DFT results

[HISS+SOC] AuBa2Bi in Fm-3m: calculated bandgap = 0.64 eV